Calculated properties

1. GaHg2AgS4 (space group I-42m, No. 121), (110) surface, top layer AgGaS2, then S, from the bulk band edges: r2SCAN electron affinity χ 5.31 eV
2. huntite-type cerium scandium borate, (10-11) surface, top layer 2 O, then Sc, from the bulk band edges: HSE06 electron affinity χ 1.67 eV